Relaxed structures from a DFT study of Cu on Si's site at the threading edge (a-type) dislocation in SiC (P63mc)

They can include metastable forms and reference structures, such as a clean host or a free molecule. Learned potentials proposed many of the starting structures, and made any amorphous part.

The defect in the perfect supercell (C240CuSi239, charge -2, net moment 1 μB), relaxed in r2SCAN:
480
Lattice="15.3883 -15.992 0 15.3883 15.992 0 0 0 10.0766" pbc="T T T"
C 13.847 -13.321 1.886
C 16.929 -13.321 1.886
C 12.309 -10.655 1.888
C 15.388 -10.658 1.885
C 18.467 -10.655 1.888
C 7.696 -7.996 1.887
C 10.772 -7.992 1.887
C 13.85 -7.993 1.887
C 16.927 -7.993 1.887
C 20.005 -7.993 1.887
C 6.158 -5.332 1.887
C 9.234 -5.329 1.887
C 12.311 -5.329 1.887
C 15.388 -5.328 1.887
C 18.465 -5.329 1.887
C 21.542 -5.329 1.887
C 24.619 -5.332 1.887
C 4.619 -2.667 1.885
C 7.696 -2.666 1.887
C 10.773 -2.665 1.887
C 13.85 -2.664 1.887
C 16.927 -2.664 1.887
C 20.003 -2.665 1.887
C 23.08 -2.666 1.887
C 26.158 -2.667 1.885
C 3.083 -0.001 1.886
C 6.161 -0.002 1.888
C 9.236 -0.001 1.888
C 12.312 0 1.887
C 15.388 0.001 1.887
C 18.465 0 1.887
C 21.54 -0.001 1.887
C 24.615 -0.002 1.888
C 27.693 -0.001 1.886
C 4.616 2.665 1.887
C 7.694 2.664 1.888
C 10.772 2.665 1.887
C 13.849 2.665 1.887
C 16.927 2.665 1.887
C 20.004 2.665 1.887
C 23.082 2.664 1.887
C 26.16 2.665 1.887
C 6.154 5.331 1.887
C 9.231 5.329 1.888
C 12.31 5.33 1.887
C 15.388 5.33 1.888
C 18.466 5.33 1.887
C 21.545 5.329 1.888
C 24.622 5.331 1.887
C 7.693 7.996 1.887
C 10.769 7.993 1.888
C 13.848 7.994 1.888
C 16.928 7.994 1.888
C 20.008 7.993 1.888
C 12.306 10.656 1.888
C 15.388 10.66 1.887
C 18.471 10.655 1.888
C 13.846 13.32 1.886
C 16.931 13.32 1.886
C -0.001 -0.001 1.998
Si 15.388 -14.228 2.507
Si 13.85 -11.558 2.514
Si 16.926 -11.558 2.514
Si 9.235 -8.886 2.518
Si 12.311 -8.886 2.518
Si 15.388 -8.889 2.516
Si 18.465 -8.886 2.518
Si 21.542 -8.886 2.518
Si 7.693 -6.219 2.518
Si 10.771 -6.219 2.518
Si 13.85 -6.221 2.517
Si 16.927 -6.221 2.517
Si 20.005 -6.219 2.518
Si 23.083 -6.219 2.518
Si 6.151 -3.552 2.516
Si 9.231 -3.553 2.518
Si 12.31 -3.554 2.518
Si 15.388 -3.554 2.518
Si 18.467 -3.554 2.518
Si 21.546 -3.553 2.518
Si 24.626 -3.552 2.516
Si 1.528 -0.883 2.508
Si 4.609 -0.886 2.514
Si 7.691 -0.888 2.519
Si 10.771 -0.888 2.518
Si 13.849 -0.888 2.518
Si 16.927 -0.888 2.518
Si 20.006 -0.888 2.518
Si 23.085 -0.888 2.518
Si 26.168 -0.886 2.514
Si 29.248 -0.883 2.508
Si 3.067 1.771 2.514
Si 6.148 1.775 2.517
Si 9.23 1.776 2.518
Si 12.309 1.778 2.518
Si 15.388 1.778 2.518
Si 18.467 1.778 2.518
Si 21.547 1.776 2.518
Si 24.628 1.775 2.517
Si 27.709 1.771 2.514
Si 4.611 4.438 2.517
Si 7.69 4.44 2.518
Si 10.77 4.443 2.518
Si 13.849 4.444 2.518
Si 16.927 4.444 2.518
Si 20.007 4.443 2.518
Si 23.086 4.44 2.518
Si 26.165 4.438 2.517
Si 9.231 7.107 2.518
Si 12.31 7.11 2.518
Si 15.388 7.111 2.518
Si 18.466 7.11 2.518
Si 21.545 7.107 2.518
Si 10.773 9.774 2.518
Si 13.851 9.778 2.517
Si 16.926 9.778 2.517
Si 20.004 9.774 2.519
Si 12.317 12.442 2.514
Si 15.388 12.448 2.514
Si 18.46 12.442 2.514
C 15.388 -14.205 4.42
C 13.849 -11.544 4.409
C 16.928 -11.544 4.409
C 9.235 -8.885 4.413
C 12.31 -8.88 4.413
C 15.388 -8.88 4.411
C 18.466 -8.881 4.413
C 21.542 -8.885 4.413
C 7.697 -6.22 4.413
C 10.773 -6.217 4.413
C 13.85 -6.216 4.412
C 16.927 -6.216 4.412
C 20.004 -6.217 4.413
C 23.08 -6.22 4.413
C 6.159 -3.556 4.412
C 9.235 -3.553 4.412
C 12.312 -3.552 4.412
C 15.388 -3.552 4.412
C 18.465 -3.552 4.412
C 21.542 -3.553 4.412
C 24.618 -3.556 4.412
C 1.548 -0.895 4.42
C 4.622 -0.891 4.409
C 7.697 -0.889 4.413
C 10.774 -0.888 4.413
C 13.85 -0.887 4.413
C 16.927 -0.887 4.413
C 20.003 -0.888 4.413
C 23.079 -0.889 4.413
C 26.154 -0.891 4.409
C 29.229 -0.895 4.421
C 3.076 1.776 4.413
C 6.155 1.776 4.413
C 9.233 1.777 4.413
C 12.311 1.777 4.413
C 15.388 1.778 4.413
C 18.466 1.777 4.413
C 21.544 1.777 4.413
C 24.622 1.776 4.413
C 27.7 1.776 4.412
C 4.615 4.442 4.413
C 7.693 4.441 4.413
C 10.771 4.442 4.413
C 13.849 4.442 4.413
C 16.927 4.442 4.413
C 20.005 4.442 4.413
C 23.084 4.441 4.413
C 26.161 4.442 4.413
C 9.231 7.106 4.413
C 12.31 7.107 4.413
C 15.388 7.107 4.413
C 18.467 7.107 4.413
C 21.546 7.106 4.413
C 10.768 9.77 4.413
C 13.849 9.772 4.413
C 16.928 9.772 4.413
C 20.008 9.77 4.413
C 12.306 12.433 4.409
C 15.388 12.438 4.413
C 18.471 12.433 4.41
Si 13.855 -13.327 5.041
Si 16.921 -13.328 5.041
Si 12.315 -10.664 5.037
Si 15.388 -10.664 5.036
Si 18.461 -10.664 5.037
Si 7.697 -7.997 5.037
Si 10.774 -7.996 5.037
Si 13.851 -7.997 5.036
Si 16.926 -7.997 5.036
Si 20.003 -7.996 5.037
Si 6.155 -5.33 5.037
Si 9.233 -5.33 5.036
Si 12.311 -5.331 5.036
Si 15.388 -5.331 5.036
Si 18.465 -5.331 5.036
Si 21.543 -5.33 5.036
Si 24.621 -5.33 5.036
Si 4.614 -2.664 5.036
Si 7.692 -2.665 5.036
Si 10.771 -2.665 5.036
Si 13.849 -2.665 5.036
Si 16.927 -2.665 5.036
Si 20.005 -2.665 5.036
Si 23.084 -2.665 5.036
Si 26.163 -2.664 5.036
Si 0 -0.001 5.047
Si 3.074 -0.005 5.041
Si 6.15 -0.003 5.037
Si 9.231 -0.001 5.037
Si 12.31 0 5.036
Si 15.388 0.001 5.036
Si 18.467 0 5.036
Si 21.546 -0.001 5.037
Si 24.626 -0.002 5.037
Si 27.703 -0.005 5.041
Si 4.607 2.66 5.04
Si 7.688 2.663 5.037
Si 10.769 2.665 5.037
Si 13.849 2.667 5.037
Si 16.928 2.667 5.037
Si 20.008 2.665 5.037
Si 23.089 2.663 5.037
Si 26.17 2.66 5.04
Si 6.15 5.328 5.037
Si 9.229 5.33 5.037
Si 12.309 5.333 5.037
Si 15.388 5.334 5.037
Si 18.468 5.332 5.037
Si 21.548 5.33 5.037
Si 24.627 5.328 5.037
Si 7.691 7.995 5.037
Si 10.77 7.997 5.037
Si 13.849 8.001 5.037
Si 16.927 8.001 5.037
Si 20.007 7.997 5.037
Si 12.31 10.665 5.037
Si 15.388 10.671 5.04
Si 18.467 10.665 5.037
Si 13.847 13.331 5.041
Si 16.929 13.331 5.041
C 13.848 -13.318 6.919
C 16.928 -13.318 6.919
C 12.309 -10.657 6.924
C 15.388 -10.656 6.924
C 18.467 -10.657 6.925
C 7.695 -7.997 6.925
C 10.771 -7.993 6.925
C 13.849 -7.992 6.925
C 16.927 -7.992 6.925
C 20.005 -7.993 6.925
C 6.158 -5.332 6.925
C 9.234 -5.33 6.925
C 12.311 -5.329 6.925
C 15.388 -5.328 6.925
C 18.465 -5.329 6.925
C 21.543 -5.33 6.925
C 24.619 -5.333 6.925
C 4.62 -2.668 6.924
C 7.697 -2.666 6.925
C 10.773 -2.665 6.925
C 13.85 -2.664 6.925
C 16.927 -2.664 6.925
C 20.003 -2.665 6.925
C 23.08 -2.666 6.925
C 26.157 -2.668 6.924
C 0 0 6.936
C 3.085 -0.004 6.919
C 6.159 -0.001 6.925
C 9.236 0 6.925
C 12.312 0 6.925
C 15.388 0.001 6.925
C 18.465 0.001 6.925
C 21.541 0 6.925
C 24.617 -0.001 6.925
C 27.691 -0.004 6.919
C 4.615 2.665 6.928
C 7.694 2.665 6.926
C 10.772 2.665 6.926
C 13.85 2.665 6.926
C 16.927 2.665 6.925
C 20.004 2.665 6.926
C 23.082 2.665 6.926
C 26.161 2.665 6.928
C 6.155 5.331 6.926
C 9.232 5.329 6.925
C 12.31 5.33 6.926
C 15.388 5.33 6.926
C 18.466 5.33 6.926
C 21.545 5.329 6.925
C 24.622 5.331 6.926
C 7.693 7.995 6.925
C 10.77 7.993 6.925
C 13.849 7.995 6.926
C 16.928 7.994 6.926
C 20.007 7.993 6.925
C 12.308 10.657 6.925
C 15.388 10.661 6.928
C 18.469 10.657 6.925
C 13.843 13.321 6.919
C 16.934 13.321 6.919
Si 12.318 -12.44 7.567
Si 15.388 -12.445 7.559
Si 18.458 -12.44 7.567
Si 10.775 -9.773 7.557
Si 13.851 -9.776 7.557
Si 16.926 -9.776 7.557
Si 20.002 -9.773 7.557
Si 9.233 -7.107 7.556
Si 12.311 -7.108 7.556
Si 15.388 -7.109 7.556
Si 18.465 -7.108 7.556
Si 21.543 -7.107 7.556
Si 4.614 -4.44 7.557
Si 7.693 -4.441 7.556
Si 10.771 -4.442 7.556
Si 13.849 -4.442 7.556
Si 16.927 -4.442 7.556
Si 20.005 -4.442 7.556
Si 23.084 -4.441 7.556
Si 26.162 -4.44 7.557
Si 3.071 -1.774 7.559
Si 6.151 -1.776 7.557
Si 9.231 -1.777 7.556
Si 12.31 -1.777 7.556
Si 15.388 -1.777 7.556
Si 18.466 -1.777 7.556
Si 21.545 -1.777 7.556
Si 24.625 -1.776 7.557
Si 27.706 -1.773 7.559
Si 1.545 0.892 7.589
Si 4.61 0.883 7.567
Si 7.691 0.886 7.558
Si 10.771 0.888 7.556
Si 13.849 0.889 7.556
Si 16.927 0.889 7.556
Si 20.006 0.888 7.556
Si 23.085 0.886 7.557
Si 26.166 0.883 7.567
Si 29.232 0.892 7.59
Si 6.148 3.55 7.559
Si 9.229 3.552 7.557
Si 12.309 3.554 7.556
Si 15.388 3.555 7.556
Si 18.467 3.554 7.556
Si 21.547 3.552 7.557
Si 24.628 3.55 7.559
Si 7.691 6.218 7.557
Si 10.769 6.219 7.557
Si 13.849 6.222 7.557
Si 16.928 6.222 7.557
Si 20.007 6.219 7.557
Si 23.086 6.218 7.557
Si 9.232 8.885 7.556
Si 12.309 8.886 7.558
Si 15.388 8.891 7.559
Si 18.468 8.886 7.558
Si 21.544 8.885 7.556
Si 13.848 11.557 7.567
Si 16.929 11.556 7.567
Si 15.388 14.208 7.59
C 15.388 -12.433 9.449
C 3.081 -1.78 9.449
C 27.696 -1.78 9.449
C 1.671 0.965 9.415
C 29.106 0.965 9.415
C 15.389 14.061 9.415
C 12.297 -12.406 9.456
C 18.479 -12.406 9.456
C 10.765 -9.759 9.451
C 13.848 -9.766 9.451
C 16.928 -9.766 9.451
C 20.012 -9.759 9.451
C 9.231 -7.103 9.451
C 12.31 -7.104 9.451
C 15.388 -7.103 9.451
C 18.466 -7.104 9.451
C 21.545 -7.103 9.451
C 4.621 -4.446 9.451
C 7.696 -4.442 9.451
C 10.773 -4.441 9.451
C 13.85 -4.44 9.451
C 16.927 -4.44 9.451
C 20.004 -4.441 9.451
C 23.08 -4.442 9.451
C 26.156 -4.446 9.451
C 6.16 -1.779 9.451
C 9.236 -1.777 9.451
C 12.312 -1.776 9.451
C 15.388 -1.776 9.451
C 18.465 -1.776 9.451
C 21.541 -1.777 9.451
C 24.616 -1.779 9.451
C 4.65 0.884 9.456
C 7.709 0.888 9.451
C 10.777 0.888 9.451
C 13.851 0.888 9.451
C 16.926 0.888 9.451
C 19.999 0.888 9.451
C 23.068 0.888 9.451
C 26.126 0.884 9.456
C 6.16 3.556 9.452
C 9.234 3.552 9.451
C 12.311 3.552 9.451
C 15.388 3.552 9.451
C 18.465 3.552 9.451
C 21.542 3.552 9.451
C 24.617 3.556 9.452
C 7.695 6.22 9.451
C 10.769 6.214 9.451
C 13.849 6.215 9.451
C 16.928 6.215 9.452
C 20.007 6.214 9.451
C 23.081 6.22 9.451
C 9.231 8.883 9.451
C 12.303 8.871 9.452
C 15.388 8.878 9.453
C 18.474 8.87 9.452
C 21.545 8.883 9.451
C 13.829 11.521 9.456
C 16.948 11.521 9.457
Si 13.843 -13.346 10.063
Si 16.933 -13.347 10.063
Si 12.305 -10.655 10.074
Si 15.388 -10.672 10.071
Si 18.471 -10.655 10.074
Si 7.694 -7.996 10.074
Si 10.769 -7.992 10.074
Si 13.85 -7.998 10.074
Si 16.927 -7.998 10.074
Si 20.007 -7.992 10.074
Si 6.153 -5.329 10.074
Si 9.231 -5.329 10.074
Si 12.31 -5.331 10.074
Si 15.388 -5.331 10.074
Si 18.466 -5.331 10.074
Si 21.546 -5.329 10.074
Si 24.623 -5.329 10.074
Si 4.606 -2.66 10.071
Si 7.691 -2.664 10.074
Si 10.771 -2.665 10.074
Si 13.849 -2.665 10.074
Si 16.927 -2.665 10.074
Si 20.006 -2.665 10.074
Si 23.086 -2.664 10.074
Si 26.171 -2.66 10.071
Cu 0 0 10.072
Si 3.062 0.015 10.063
Si 6.162 0.002 10.074
Si 9.236 0 10.075
Si 12.312 0 10.075
Si 15.388 0.001 10.075
Si 18.465 0 10.075
Si 21.54 0 10.075
Si 24.614 0.002 10.074
Si 27.714 0.015 10.063
Si 4.609 2.662 10.071
Si 7.692 2.664 10.074
Si 10.771 2.665 10.075
Si 13.849 2.666 10.075
Si 16.927 2.666 10.075
Si 20.006 2.665 10.075
Si 23.084 2.664 10.074
Si 26.167 2.662 10.071
Si 6.153 5.33 10.074
Si 9.231 5.328 10.075
Si 12.31 5.331 10.075
Si 15.388 5.332 10.075
Si 18.467 5.331 10.075
Si 21.546 5.328 10.075
Si 24.623 5.33 10.074
Si 7.694 7.996 10.074
Si 10.77 7.992 10.075
Si 13.849 7.997 10.074
Si 16.928 7.997 10.074
Si 20.007 7.992 10.075
Si 12.308 10.653 10.074
Si 15.388 10.668 10.071
Si 18.469 10.652 10.074
Si 13.871 13.331 10.063
Si 16.907 13.33 10.063

The defect in the perfect supercell (C240CuSi239, charge -3), relaxed in r2SCAN:
480
Lattice="15.3883 -15.992 0 15.3883 15.992 0 0 0 10.0766" pbc="T T T"
C 13.851 -13.327 1.886
C 16.927 -13.306 1.907
C 12.311 -10.661 1.887
C 15.385 -10.655 1.882
C 18.469 -10.655 1.882
C 7.695 -7.998 1.887
C 10.772 -7.996 1.887
C 13.848 -7.992 1.887
C 16.927 -7.993 1.885
C 20.006 -7.992 1.887
C 6.157 -5.334 1.887
C 9.234 -5.331 1.887
C 12.31 -5.329 1.887
C 15.388 -5.329 1.886
C 18.466 -5.329 1.886
C 21.544 -5.329 1.887
C 24.62 -5.331 1.887
C 4.62 -2.672 1.882
C 7.696 -2.666 1.886
C 10.773 -2.665 1.886
C 13.85 -2.664 1.886
C 16.927 -2.664 1.886
C 20.004 -2.664 1.886
C 23.081 -2.665 1.886
C 26.158 -2.666 1.886
C 3.095 -0.011 1.907
C 6.162 -0.001 1.882
C 9.236 0 1.887
C 12.312 0 1.887
C 15.389 0.001 1.887
C 18.465 0.001 1.887
C 21.542 0 1.887
C 24.618 0 1.887
C 27.692 -0.001 1.882
C 30.759 -0.011 1.907
C 4.615 2.665 1.886
C 7.694 2.665 1.887
C 10.772 2.665 1.887
C 13.85 2.665 1.887
C 16.927 2.666 1.887
C 20.004 2.665 1.887
C 23.082 2.665 1.887
C 26.16 2.665 1.887
C 6.154 5.331 1.887
C 9.232 5.33 1.887
C 12.31 5.33 1.887
C 15.388 5.33 1.887
C 18.466 5.33 1.887
C 21.544 5.33 1.887
C 24.622 5.33 1.887
C 7.693 7.996 1.887
C 10.77 7.994 1.887
C 13.849 7.995 1.888
C 16.927 7.996 1.888
C 20.005 7.995 1.888
C 12.308 10.658 1.887
C 15.388 10.661 1.888
C 18.466 10.661 1.888
C 13.845 13.32 1.882
C 16.927 13.327 1.886
Si 15.4 -14.222 2.532
Si 13.859 -11.559 2.52
Si 16.927 -11.55 2.527
Si 9.235 -8.886 2.518
Si 12.314 -8.89 2.518
Si 15.389 -8.893 2.518
Si 18.465 -8.893 2.518
Si 21.54 -8.89 2.518
Si 7.692 -6.218 2.518
Si 10.771 -6.22 2.518
Si 13.849 -6.222 2.518
Si 16.927 -6.225 2.517
Si 20.005 -6.222 2.518
Si 23.083 -6.22 2.518
Si 9.228 -3.552 2.517
Si 12.308 -3.554 2.517
Si 15.387 -3.556 2.517
Si 18.466 -3.556 2.517
Si 21.546 -3.554 2.517
Si 24.626 -3.552 2.517
Si 6.149 -3.55 2.519
Si 1.539 -0.876 2.532
Si 4.616 -0.889 2.527
Si 7.686 -0.885 2.519
Si 10.767 -0.887 2.518
Si 13.848 -0.889 2.517
Si 16.927 -0.889 2.517
Si 20.006 -0.888 2.517
Si 23.087 -0.887 2.518
Si 26.168 -0.885 2.519
Si 29.238 -0.889 2.527
Si 3.066 1.77 2.532
Si 6.142 1.773 2.52
Si 9.225 1.776 2.518
Si 12.307 1.777 2.518
Si 15.387 1.778 2.518
Si 18.467 1.778 2.518
Si 21.547 1.777 2.518
Si 24.629 1.776 2.518
Si 27.712 1.773 2.52
Si 4.607 4.433 2.52
Si 7.686 4.438 2.519
Si 10.767 4.442 2.518
Si 13.848 4.444 2.518
Si 16.927 4.445 2.518
Si 20.006 4.444 2.518
Si 23.086 4.442 2.518
Si 26.168 4.438 2.519
Si 9.23 7.106 2.518
Si 12.31 7.109 2.518
Si 15.388 7.112 2.518
Si 18.466 7.112 2.518
Si 21.544 7.109 2.518
Si 10.773 9.774 2.518
Si 13.852 9.779 2.518
Si 16.927 9.781 2.519
Si 20.002 9.779 2.518
Si 12.317 12.442 2.519
Si 15.391 12.451 2.52
Si 18.463 12.451 2.52
C 15.387 -14.215 4.417
C 13.851 -11.549 4.413
C 16.927 -11.527 4.398
C 9.234 -8.886 4.413
C 12.311 -8.884 4.413
C 15.386 -8.877 4.412
C 18.468 -8.877 4.412
C 21.543 -8.884 4.413
C 7.697 -6.223 4.412
C 10.773 -6.219 4.412
C 13.848 -6.215 4.412
C 16.927 -6.215 4.412
C 20.005 -6.215 4.412
C 23.081 -6.219 4.412
C 6.161 -3.56 4.412
C 9.236 -3.555 4.412
C 12.312 -3.552 4.412
C 15.388 -3.551 4.412
C 18.465 -3.551 4.412
C 21.542 -3.552 4.412
C 24.617 -3.555 4.412
C 1.539 -0.89 4.417
C 4.636 -0.9 4.399
C 7.702 -0.89 4.412
C 10.776 -0.888 4.412
C 13.851 -0.887 4.412
C 16.927 -0.887 4.412
C 20.003 -0.887 4.412
C 23.078 -0.888 4.412
C 26.152 -0.89 4.412
C 29.218 -0.9 4.399
C 3.078 1.777 4.417
C 6.155 1.774 4.414
C 9.234 1.777 4.413
C 12.311 1.777 4.413
C 15.388 1.778 4.413
C 18.465 1.778 4.413
C 21.543 1.777 4.413
C 24.62 1.777 4.413
C 27.699 1.774 4.414
C 4.614 4.443 4.413
C 7.693 4.441 4.413
C 10.771 4.442 4.413
C 13.849 4.442 4.413
C 16.927 4.442 4.413
C 20.005 4.442 4.413
C 23.083 4.442 4.413
C 26.161 4.441 4.413
C 9.231 7.106 4.413
C 12.31 7.106 4.413
C 15.388 7.107 4.413
C 18.466 7.107 4.413
C 21.544 7.106 4.413
C 10.768 9.769 4.412
C 13.848 9.771 4.413
C 16.927 9.773 4.413
C 20.006 9.771 4.413
C 12.305 12.432 4.412
C 15.386 12.438 4.414
C 18.468 12.438 4.414
Si 13.867 -13.337 5.048
Si 12.322 -10.668 5.039
Si 15.398 -10.667 5.046
Si 18.456 -10.667 5.046
Si 7.698 -7.997 5.037
Si 10.776 -7.999 5.037
Si 13.853 -7.998 5.037
Si 16.927 -8 5.037
Si 20.001 -7.998 5.037
Si 6.157 -5.328 5.038
Si 9.233 -5.331 5.036
Si 12.311 -5.331 5.036
Si 15.389 -5.332 5.035
Si 18.465 -5.332 5.035
Si 21.543 -5.331 5.036
Si 24.62 -5.331 5.036
Si 4.616 -2.655 5.047
Si 7.69 -2.664 5.037
Si 10.77 -2.665 5.036
Si 13.849 -2.666 5.036
Si 16.927 -2.666 5.035
Si 20.005 -2.666 5.036
Si 23.084 -2.665 5.036
Si 26.163 -2.664 5.037
Si 6.145 -0.006 5.047
Si 9.229 -0.002 5.038
Si 12.309 0 5.036
Si 15.388 0 5.036
Si 18.466 0 5.036
Si 21.545 0 5.036
Si 24.625 -0.002 5.038
Si 27.709 -0.006 5.047
Si 4.598 2.655 5.048
Si 7.681 2.659 5.039
Si 10.766 2.664 5.037
Si 13.847 2.666 5.036
Si 16.927 2.667 5.036
Si 20.007 2.666 5.036
Si 23.088 2.664 5.037
Si 26.173 2.66 5.039
Si 6.144 5.324 5.039
Si 9.225 5.327 5.037
Si 12.307 5.331 5.037
Si 15.387 5.334 5.037
Si 18.467 5.334 5.037
Si 21.547 5.331 5.037
Si 24.629 5.327 5.037
Si 7.689 7.993 5.037
Si 10.768 7.995 5.037
Si 13.848 8.001 5.037
Si 16.927 8.003 5.037
Si 20.006 8.001 5.037
Si 12.309 10.664 5.038
Si 15.388 10.674 5.039
Si 18.465 10.674 5.039
Si 13.849 13.337 5.047
Si 16.927 13.347 5.048
Si 16.927 -13.329 5.083
Si 0.002 0.001 5.083
Si 3.075 0 5.083
C 13.848 -13.326 6.927
C 16.927 -13.183 6.88
C 12.307 -10.659 6.926
C 15.369 -10.635 6.93
C 18.485 -10.635 6.93
C 7.696 -8.001 6.926
C 10.771 -7.995 6.926
C 13.842 -7.983 6.926
C 16.927 -7.989 6.925
C 20.012 -7.983 6.926
C 6.162 -5.344 6.926
C 9.235 -5.332 6.925
C 12.308 -5.325 6.925
C 15.388 -5.327 6.925
C 18.466 -5.327 6.925
C 21.546 -5.325 6.925
C 24.619 -5.332 6.925
C 4.629 -2.695 6.93
C 7.699 -2.668 6.925
C 10.774 -2.664 6.925
C 13.85 -2.663 6.925
C 16.927 -2.663 6.925
C 20.004 -2.663 6.925
C 23.08 -2.664 6.925
C 26.155 -2.668 6.925
C 3.202 -0.073 6.88
C 30.652 -0.073 6.88
C 6.186 0.003 6.93
C 9.247 0.001 6.926
C 12.316 0.001 6.925
C 15.39 0.001 6.925
C 18.464 0.001 6.925
C 21.538 0.001 6.925
C 24.607 0.001 6.926
C 27.667 0.003 6.93
C 4.618 2.666 6.927
C 7.697 2.667 6.926
C 10.774 2.666 6.926
C 13.851 2.666 6.926
C 16.927 2.666 6.925
C 20.003 2.666 6.926
C 23.08 2.666 6.926
C 26.157 2.667 6.926
C 6.158 5.333 6.926
C 9.234 5.33 6.926
C 12.311 5.33 6.926
C 15.388 5.33 6.926
C 18.466 5.33 6.926
C 21.543 5.33 6.926
C 24.62 5.33 6.926
C 7.695 7.997 6.926
C 10.769 7.991 6.926
C 13.849 7.993 6.926
C 16.927 7.993 6.926
C 20.005 7.993 6.926
C 12.304 10.648 6.926
C 15.388 10.656 6.926
C 18.466 10.656 6.926
C 13.837 13.297 6.93
C 16.927 13.324 6.927
Si 15.424 -12.46 7.547
Si 18.43 -12.46 7.547
Si 3.076 -1.736 7.547
Si 4.579 0.868 7.547
Si 29.274 0.869 7.547
Si 15.389 14.256 7.547
Si 12.329 -12.449 7.555
Si 10.778 -9.777 7.556
Si 13.852 -9.77 7.554
Si 16.927 -9.785 7.551
Si 20.002 -9.77 7.554
Si 9.234 -7.109 7.556
Si 12.31 -7.105 7.556
Si 15.388 -7.111 7.554
Si 18.465 -7.111 7.554
Si 21.544 -7.105 7.556
Si 4.62 -4.442 7.554
Si 7.691 -4.441 7.554
Si 10.77 -4.44 7.555
Si 13.849 -4.443 7.555
Si 16.927 -4.444 7.555
Si 20.005 -4.443 7.555
Si 23.084 -4.44 7.555
Si 26.163 -4.441 7.554
Si 6.144 -1.771 7.551
Si 9.229 -1.775 7.554
Si 12.309 -1.776 7.555
Si 15.388 -1.777 7.555
Si 18.466 -1.777 7.555
Si 21.545 -1.776 7.555
Si 24.625 -1.775 7.554
Si 27.71 -1.771 7.551
Cu 1.539 0.888 7.55
Si 7.694 0.885 7.554
Si 10.772 0.888 7.556
Si 13.85 0.889 7.556
Si 16.927 0.889 7.556
Si 20.004 0.889 7.556
Si 23.082 0.888 7.556
Si 26.16 0.885 7.554
Si 6.136 3.543 7.555
Si 9.225 3.551 7.556
Si 12.307 3.554 7.556
Si 15.387 3.555 7.556
Si 18.467 3.555 7.556
Si 21.547 3.554 7.556
Si 24.629 3.551 7.556
Si 7.688 6.215 7.556
Si 10.767 6.217 7.556
Si 13.848 6.221 7.556
Si 16.927 6.223 7.556
Si 20.006 6.221 7.556
Si 23.087 6.217 7.556
Si 9.231 8.883 7.556
Si 12.307 8.883 7.556
Si 15.389 8.891 7.556
Si 18.465 8.891 7.556
Si 21.547 8.883 7.556
Si 13.845 11.55 7.554
Si 16.927 11.57 7.555
C 16.927 -9.771 9.449
C 6.156 -1.778 9.45
C 27.698 -1.778 9.45
C 12.31 -12.438 9.451
C 15.389 -12.436 9.451
C 18.464 -12.436 9.451
C 10.771 -9.772 9.451
C 13.846 -9.768 9.45
C 20.008 -9.768 9.451
C 9.232 -7.108 9.451
C 12.309 -7.104 9.451
C 15.387 -7.106 9.45
C 18.466 -7.106 9.45
C 21.545 -7.104 9.451
C 4.618 -4.448 9.451
C 7.694 -4.443 9.45
C 10.771 -4.441 9.451
C 13.849 -4.441 9.45
C 16.927 -4.441 9.45
C 20.005 -4.441 9.45
C 23.083 -4.441 9.451
C 26.16 -4.443 9.45
C 3.08 -1.777 9.451
C 9.233 -1.776 9.45
C 12.311 -1.776 9.451
C 15.388 -1.776 9.451
C 18.465 -1.776 9.451
C 21.543 -1.776 9.451
C 24.62 -1.776 9.45
C 4.617 0.886 9.451
C 7.699 0.889 9.451
C 10.775 0.889 9.451
C 13.851 0.889 9.451
C 16.927 0.889 9.451
C 20.003 0.889 9.451
C 23.079 0.889 9.451
C 26.155 0.889 9.451
C 29.237 0.886 9.451
C 6.155 3.554 9.452
C 9.234 3.554 9.451
C 12.311 3.553 9.451
C 15.388 3.553 9.451
C 18.465 3.553 9.451
C 21.543 3.553 9.451
C 24.62 3.554 9.451
C 7.695 6.22 9.451
C 10.772 6.218 9.451
C 13.849 6.218 9.451
C 16.927 6.218 9.451
C 20.005 6.218 9.451
C 23.082 6.218 9.451
C 9.233 8.884 9.451
C 12.309 8.881 9.451
C 15.388 8.882 9.452
C 18.466 8.882 9.452
C 21.545 8.881 9.451
C 13.847 11.544 9.451
C 16.927 11.549 9.452
C 15.386 14.215 9.451
C 1.539 0.889 9.592
Si 16.927 -13.367 10.075
Si 13.868 -13.338 10.067
Si 12.317 -10.668 10.073
Si 15.391 -10.678 10.069
Si 18.463 -10.678 10.069
Si 7.694 -7.996 10.075
Si 10.772 -7.998 10.074
Si 13.849 -8.002 10.074
Si 16.927 -8.007 10.072
Si 20.005 -8.002 10.074
Si 6.15 -5.327 10.074
Si 9.229 -5.329 10.074
Si 12.308 -5.332 10.074
Si 15.388 -5.335 10.073
Si 18.466 -5.335 10.073
Si 21.546 -5.332 10.074
Si 24.625 -5.329 10.074
Si 4.602 -2.655 10.069
Si 7.684 -2.66 10.073
Si 10.766 -2.664 10.074
Si 13.847 -2.666 10.074
Si 16.927 -2.667 10.074
Si 20.007 -2.666 10.074
Si 23.088 -2.664 10.074
Si 26.17 -2.66 10.073
Si 0.035 0.02 10.075
Si 3.042 0.02 10.075
Si 6.138 0.006 10.069
Si 9.226 0.002 10.074
Si 12.308 0.001 10.074
Si 15.387 0 10.074
Si 18.466 0 10.074
Si 21.546 0.001 10.074
Si 24.628 0.002 10.074
Si 27.716 0.006 10.069
Si 4.597 2.654 10.067
Si 7.684 2.663 10.074
Si 10.767 2.665 10.074
Si 13.848 2.666 10.074
Si 16.927 2.666 10.074
Si 20.006 2.666 10.074
Si 23.087 2.665 10.074
Si 26.17 2.663 10.073
Si 6.149 5.324 10.073
Si 9.229 5.328 10.075
Si 12.309 5.331 10.075
Si 15.388 5.333 10.075
Si 18.466 5.333 10.075
Si 21.545 5.331 10.075
Si 24.625 5.329 10.075
Si 7.693 7.994 10.074
Si 10.772 7.996 10.075
Si 13.85 7.999 10.074
Si 16.927 8.001 10.075
Si 20.004 7.999 10.074
Si 12.316 10.665 10.074
Si 15.391 10.67 10.074
Si 18.463 10.67 10.074
Si 13.863 13.337 10.069
Si 16.927 13.348 10.067
